| Crystal | Space group | System | Functional | DOS within ~0.4 eV of EF [states/eV per atom] |
|---|---|---|---|---|
| C4 Mo1 Ta2 W1 | Amm2 | neutral point defect V_C (next to 1 Mo, 3 Ta and 2 W), supercell size: 24 atoms | DFT-PBEsol | 0.478 |